Ta2TeSe8 (I422)
functional: r2SCAN+rVV10
volume: 26 Å³ per atom

La2ScPd4Ga3 (P-4m2, #115)
functional: r2SCAN meta-GGA
real permittivity ε′ at 633 nm: -3.5
optical dielectric constant (imaginary part, 633 nm): 14

Ni2SbTe (P-6m2, #187)
functional: r2SCAN meta-GGA
reflectance at 450 nm: 37 %
reflectance at 550 nm: 60 %
reflectance at 633 nm: 64 %
reflectance at 650 nm: 65 %

BaRh2GaSn (I4mm)
functional: r2SCAN meta-GGA
average QTAIM charge of Ba: 1.28 e
average QTAIM charge of Rh: -0.73 e
average QTAIM charge of Ga: 0.11 e
average QTAIM charge of Sn: 0.07 e

LaPtAs (I41md, #109)
functional: r2SCAN meta-GGA
d_NN(Pt–As): 2.48 Å
d_NN(La–As): 3.25 Å

AgNb6Se8 (P-3, #147)
functional: r2SCAN meta-GGA
volume: 20 Å³ per atom

delafossite AgInO2 (R-3m)
functional: r2SCAN shifted to the HSE06 gap
ordinary index n_o at 589 nm (E ⊥ c): 2.27
n_c(589 nm): 2.17

CH9Cl2N5 (P21/c, #14)
functional: r2SCAN+rVV10
electron effective mass m*: 5.10 mₑ

Ca2AgSb (Fm-3m, #225)
functional: r2SCAN+rVV10
elastic stiffness constant C11: 88.6 GPa
elastic stiffness constant C12: 23.5 GPa
elastic stiffness constant C44: 27.8 GPa

ordered ZrRhCuIn0.5Al0.5 (P-4m2, #115)
functional: r2SCAN meta-GGA
reflectance at 450 nm: 51 %
reflectance at 550 nm: 47 %
reflectance at 633 nm: 37 %
reflectance at 650 nm: 37 %

Y3Co8Al (R3m)
functional: r2SCAN meta-GGA
yttrium 4d density of states at the Fermi energy per eV per yttrium atom: 0.45
cobalt 3d density of states at the Fermi energy per eV per cobalt atom: 1.07
aluminum 3p density of states at the Fermi energy per eV per aluminum atom: 0.64

WPt (Pmma, #51)
functional: r2SCAN meta-GGA
color coordinate L*: 77
CIELAB a*: 3
CIE b*: 1
CIELAB chroma C*: 3

MgGa2SiN4 (I-42m, #121)
functional: r2SCAN meta-GGA
V_zz at the Mg nucleus: 1.88 ×10²¹ V/m²
magnesium electric field gradient (EFG) asymmetry parameter: 0.00
magnitude of e²qQ/h at the Mg site: 9.05 MHz
maximum magnesium nuclear quadrupole resonance (NQR) frequency: 2.71 MHz
V_zz at the Ga nucleus: 1.06 ×10²¹ V/m²
gallium electric field gradient (EFG) asymmetry parameter: 0.00

PdRhTe (P21/m, #11)
functional: r2SCAN meta-GGA
color coordinate L*: 77
CIELAB a*: 1
CIE b*: 2
CIELAB chroma C*: 2

Ca2Cu3O4Br2 (I4/mmm, #139)
functional: HSE06 hybrid DFT
highest Cu on-site moment magnitude within atom-centered spheres: 0.72 μ_B

MnFe3Al4 (P4/mmm, #123)
functional: r2SCAN meta-GGA
net magnetization: 0.058 T
spin polarization ratio at the Fermi level: -14 %